DFT results

4H-SiC [P6₃mc], rhenium replacing silicon (Re_{Si}), 4H polytype, hexagonal (h) Si site, charge +1, 2 unpaired electrons by PBEsol (partly with r2SCAN force constants) + T-matrix (remark: not checked against measurements; the defect's scattering is probably a little low; a charged defect's resonance can depend on the cell's size; leaves out scattering by the defect's spin or reorientation; from a small supercell, whose images affect the defect strongly) -> lowest resonance frequency of phonon scattering from scattering phase shifts, sharp and broad resonances alike 3.6 THz